Computed values

GaAl2P3 (P31m), (10-10) surface, 11.6 Å film / DFT (r2SCAN) / E_vac − E_VBM 5.90 eV
ZnSnSbBi, (11-20)-oriented slab, film thickness ~9 Å, plane indexed on the ordered lattice, P replacing the outermost Bi atoms / DFT (LDA) / E_vac − E_VBM 4.80 eV
YAgSnTe3(010) (P21/m), 8.5 Å thick layer / HISS+SOC / E_vac − E_VBM 5.56 eV
ZrO2, (110) film, about 7 Å thick, with Se for the outermost O / DFT (PBEsol) / E_vac − E_VBM 4.62 eV
Ga3AlP2Sb2 (R3m), (11-20) surface, 10.2 Å film / DFT (PBEsol) / E_vac − E_VBM 4.83 eV
Ba2SrSb2(10-11) (P-3m1), 12.3 Å thick layer / DFT (r2SCAN) / E_vac − E_VBM 2.74 eV
La2AgP2O(110) (C2/m), 8.0 Å thick layer / DFT (r2SCAN) / E_vac − E_VBM 3.21 eV
Pb3S2Br2 (C2/m), (110) surface, 8.0 Å film / MS-PBEl / E_vac − E_VBM 5.61 eV
GdCuS2(100) (P21/c), 12.5 Å thick layer / hybrid DFT (HSE06) / E_vac − E_VBM 4.96 eV
AcZnAsO(101) (P4/nmm), 11.3 Å thick layer / hybrid DFT (HSE06) / E_vac − E_VBM 2.90 eV
TiSn3S3Se5 (Pm), atomically thin sheet, 2-layer-thick film / DFT (LDA) (remark: doubtful) / E_vac − E_VBM 6.25 eV
LiBa2AgP2(11-20) (P-6m2), 6.7 Å thick layer / N12 / E_vac − E_VBM 2.55 eV
In3Ga3STe5 (Cm), atomically thin sheet, 1L / DFT (LDA) (remark: doubtful) / E_vac − E_VBM 5.33 eV
GeP (R-3m), atomically thin sheet, 2-layer-thick film / HSE06+D3(BJ) / E_vac − E_VBM 5.60 eV
SrSn2Te3 (C2/m), (010) surface, 20.5 Å film / HISS / E_vac − E_VBM 5.21 eV
Hf2VS4Se2 (C2/m), atomically thin sheet, 1L / HSE06+D3(BJ) / E_vac − E_VBM 6.19 eV
CaO2(100) (Pna21), 10.5 Å thick layer / hybrid DFT (HSE06) / E_vac − E_VBM 5.09 eV
ZrSn2Se6, atomically thin sheet / DFT (PBEsol) / E_vac − E_VBM 6.05 eV
Cs2Ga2As2O(110) (C2/m), 7.6 Å thick layer / DFT (LDA) / E_vac − E_VBM 2.98 eV
Ti2HgBr4(010) (C2/m), 6.9 Å thick layer / DFT (PBEsol) / E_vac − E_VBM 4.20 eV
Ag2SnTe3(010) (Fdd2), 13.5 Å thick layer / hybrid DFT (HSE06) / E_vac − E_VBM 5.44 eV
Ag2GeS2Te(100) (Imm2), 4.1 Å thick layer / optB88-vdW / E_vac − E_VBM 5.50 eV
InGaPSb(100) (Pmm2), 14.7 Å thick layer / sX-LDA / E_vac − E_VBM 4.83 eV
ordered Sn0.25Si0.75(100) (Pmmn), 10.1 Å film with H-terminated surfaces / DFT (PBEsol) / E_vac − E_VBM 4.66 eV
Pb4SnSe4Te (Cm), (010) surface, 4.3 Å film / HSE12s / E_vac − E_VBM 4.98 eV
Sn2O3 (R-3), atomically thin sheet, 1L / rVV10 / E_vac − E_VBM 5.66 eV
BaSrBiAt (R3m), (11-20) surface, 5.0 Å film / DFT (r2SCAN) / E_vac − E_VBM 3.64 eV
GaAl2As3(11-20) (P3m1), 8.0 Å thick layer / DFT (PBEsol) / E_vac − E_VBM 5.27 eV
KNaPdS2 (Cmc21), (010) surface, 11.0 Å film / hybrid DFT (HSE06) / E_vac − E_VBM 4.24 eV
Pb3Sn2SSe4 (I4/mmm), (100) surface, 8.5 Å film / DFT (PBEsol) / E_vac − E_VBM 4.47 eV
MgBi2Te4 (R-3m), atomically thin sheet, 2-layer-thick film / rVV10 / E_vac − E_VBM 5.06 eV
Y2BiSbO8(010) (Cmmm), 10.8 Å thick layer / hybrid DFT (HSE06) / E_vac − E_VBM 8.02 eV